Calculated properties

DFT (PBEsol) gives the InAlPSb(11-20) surface (space group #160) (d_slab = 8.5 Å) a valence band maximum below the vacuum level of 5.08 eV.
TPSS predicts that a (100) film of GaAlN2 (about 10 Å thick ({11-20} on the underlying hexagonal axes), with Sb for the outermost Al) has a valence band maximum below the vacuum level of 5.14 eV.
HSE06@PBE gives the (100) surface of HfO2 (space group P42/nmc) (9.0 Å film) a valence band maximum below the vacuum level of 6.22 eV.
DFT (PBE) predicts that the SnSi2Ge3(11-20) surface (space group #156) (H-passivated thin film, t = 4.0 Å) has a valence band maximum below the vacuum level of 4.88 eV.
BLYP predicts that the Sc5InN6(100) surface (space group #12) (d_slab = 6.8 Å) has a valence band maximum below the vacuum level of 3.52 eV.
When InAs (F-43m) is measured, the ionisation energy is 5.31 eV (photothreshold). HSE06+D3(BJ) predicts that the wurtzite indium monoarsenide(10-10) surface (space group #186) (d_slab = 11.2 Å) has a valence band maximum below the vacuum level of 5.22 eV.
DFT (PBEsol) gives the InAlPAs(11-20) surface (space group #160) (d_slab = 6.2 Å) a valence band maximum below the vacuum level of 5.30 eV.
PBE0@PBE predicts that the (11-20) surface of NaYF4 (sodium yttrium tetrafluoride) (space group #166) (d_slab = 7.9 Å) has a valence band maximum below the vacuum level of 9.92 eV.
HSE06@PBE gives the (100) surface of Li2CaSiO4 (lithium calcium orthosilicate) (space group #121) (d_slab = 5.0 Å) a valence band maximum below the vacuum level of 7.87 eV.
DFT (PBEsol) predicts that the (100) surface of InGaSeTe (space group C2) (12.7 Å film) has a valence band maximum below the vacuum level of 5.12 eV.
HSE06@PBE predicts that a neutral S vacancy in a sheet of SnS2 (36-atom cell) has a valence band maximum below the vacuum level of 6.23 eV.
DFT (PBE) gives a sheet of GeTe a valence band maximum below the vacuum level of 4.26 eV.
r2SCAN+rVV10 gives the (010) surface of In2BrI (space group Amm2) (9.3 Å film) a valence band maximum below the vacuum level of 5.05 eV.
DFT (PBE) gives the TaNbO5(010) surface (space group #11) (d_slab = 3.9 Å) a valence band maximum below the vacuum level of 6.77 eV.
rVV10 gives a sheet of 1T-PtSe2 (space group P-3m1) (2 layers) a valence band maximum below the vacuum level of 5.16 eV.
vdW-DF-C09 predicts that the (001) surface of ZrTiO4 (zirconium titanate) (space group #4) (d_slab = 15.4 Å) has a valence band maximum below the vacuum level of 4.13 eV.
PBE+D3(BJ) predicts that a freestanding sheet of BiSbS3 (space group #160) (3 ML) (remark: doubtful) has a valence band maximum below the vacuum level of 5.84 eV.
PBEsol+U gives the 1T-Li2MnO2(0001) surface (d_slab = 15.7 Å) a valence band maximum below the vacuum level of 2.44 eV.
DFT (PBE) predicts that the (100) surface of KAlF4 (potassium aluminium tetrafluoride) (space group #119) (d_slab = 14.6 Å) has a valence band maximum below the vacuum level of 8.89 eV.
DFT (PBE) gives the (010) surface of Ta2O5 (tantalum(V) oxide) (space group #65) (d_slab = 6.6 Å) a valence band maximum below the vacuum level of 5.62 eV.
rev-vdW-DF2 gives a sheet of skippenite (Bi2Se2Te) (space group R-3m) (3 layers) a valence band maximum below the vacuum level of 5.89 eV.
DFT (PBE) gives the B1 rubidium bromide(110) surface (d_slab = 7.4 Å) a valence band maximum below the vacuum level of 5.29 eV.
Experimentally, PbS (Fm-3m) has an ionisation energy of 5 eV (photoemission threshold). r2SCAN meta-GGA predicts that the (10-10) surface of PbS (lead sulphide) (space group #186) (d_slab = 10.7 Å) has a valence band maximum below the vacuum level of 5.12 eV.
PBE+D3 predicts that the (11-20) surface of KHgAs (space group P63/mmc) (9.0 Å film) has a valence band maximum below the vacuum level of 3.82 eV.